Computed values

Crystal, Symmetry, Case, Functional, Remark, E_f [eV]
tetragonal AlCo2Mn, "P4/mmm, no. 123", "neutral antisite cobalt on the aluminum sublattice, vs. pure elements, 32 atoms/cell", r²SCAN+rVV10, doubtful: it includes the strain energy of another functional's geometry, 0.87
Sc8CN3S3, R-3m, "neutral N vacancy, 30-atom cell, from the pure elements", DFT (r2SCAN), -, 4.70
tetragonal Mg3RuSc4, "P4/mmm, no. 123", "neutral argon in an interstitial position, vs. pure elements, 32 atoms/cell", BEEF-vdW, doubtful: it includes the strain energy of another functional's geometry, 5.33
orthorhombic ordered CsCl0.25I0.75, "Cmmm, no. 65", "neutral chlorine interstitial, vs. pure elements, 32 atoms/cell", DFT (r2SCAN), -, 0.17
VRuMo2O10, P4, "neutral B interstitial, 28-atom cell, from the pure elements", DFT (PBEsol), -, -1.18
cubic PdRhV6, "Pm-3, no. 200", "neutral carbon in an interstitial position, vs. pure elements, 32 atoms/cell", PET-OMat-S (machine-learned potential), -, 1.04
Y4PdS2, Cmcm, "neutral Pd vacancy, 28-atom cell, from the pure elements", MACE-MPA-0 (machine-learned potential), -, 2.41
tetragonal Cu2Li2S4Ti, "I-42m, no. 121", "neutral vacancy on the sulfur sublattice, vs. pure elements, 36 atoms/cell", hybrid DFT (HSE06), doubtful: it includes the strain energy of another functional's geometry, 4.04
orthorhombic AsGa3P2, "C222, no. 21", "neutral antisite gallium on the phosphorus sublattice (site 3 of 3), vs. pure elements, 24 atoms/cell", DFT (r2SCAN), doubtful, 2.33
orthorhombic AlHf2Nb, "Cmcm, no. 63", "neutral hafnium interstitial, vs. pure elements, 32 atoms/cell", DFT (r2SCAN), -, 4.66
triclinic AuO8RbS2, "P-1, no. 2", "neutral gold interstitial, vs. pure elements, 36 atoms/cell", DFT (LDA), doubtful: it includes the strain energy of another functional's geometry, 1.62
orthorhombic AlPS2Se2, "P222, no. 16", "neutral antisite sulfur on the selenium sublattice, vs. pure elements, 24 atoms/cell", rVV10, -, -0.55
cubic BaO24Sr7Ti8, "Pm-3m, no. 221", "neutral vacancy on the strontium sublattice (site 3 of 3), vs. pure elements, 40 atoms/cell", DFT (r2SCAN), -, 9.63
rhombohedral CdHg2Te4Zn, "R3m, no. 160", "neutral antisite mercury on the zinc sublattice, vs. pure elements, 32 atoms/cell", DFT (LDA), doubtful: it includes the strain energy of another functional's geometry, -0.03
Cu2FeSiSe4, Fmm2, "neutral Si vacancy, 32-atom cell, from the pure elements", vdW-DF2, doubtful: it includes the strain energy of another functional's geometry, 0.54
Ga3AlAs2Sb2, Pm, "neutral Sb interstitial, 32-atom cell, from the pure elements", DFT (r2SCAN), doubtful, 3.11
Ge7SiC4, P3m1, "neutral C vacancy (site 4 of 4), 36-atom cell, from the pure elements", hybrid DFT (HSE06), doubtful: it includes the strain energy of another functional's geometry, 1.14
tetragonal Au4Ba2Ga3Sn, "P-4m2, no. 115", "neutral vacancy on the barium sublattice, vs. pure elements, 30 atoms/cell", r²SCAN+SOC, doubtful: it includes the strain energy of another functional's geometry, 3.49
trigonal ordered Ta0.5Nb0.5N, "P-3m1, no. 164", "neutral vacancy on the nitrogen sublattice, vs. pure elements, 36 atoms/cell", DFT (PBEsol), -, 4.00
tetragonal Br2F4Rb2Se, "I4/mmm, no. 139", "neutral selenium interstitial, vs. pure elements, 36 atoms/cell", hybrid DFT (HSE06), doubtful, 1.02
monoclinic ordered Ga0.875Al0.125P, "Pm, no. 6", "neutral vacancy on the phosphorus sublattice (site 3 of 6), vs. pure elements, 32 atoms/cell", DFT (r2SCAN), -, 4.02
rhombohedral AlC3Ti5V, "R3m, no. 160", "neutral vanadium interstitial, vs. pure elements, 40 atoms/cell", DFT (PBEsol), "doubtful: the cells may differ in a second way, such as a distortion that only some of them made, so their differences needn't come from the stated change", 3.30
tetragonal Sb4Ta5, "I4/m, no. 87", "neutral vacancy on the tantalum sublattice (12-fold site), supercell size: 27 atoms, chemical potential limit: Sb-rich", r²SCAN+SOC, doubtful: it includes the strain energy of another functional's geometry, 3.02
rhombohedral As5GaIn7Sb3, "R3m, no. 160", "neutral vacancy on the arsenic sublattice (site 3 of 5), vs. pure elements, 48 atoms/cell", r²SCAN+rVV10, doubtful: it includes the strain energy of another functional's geometry, 2.89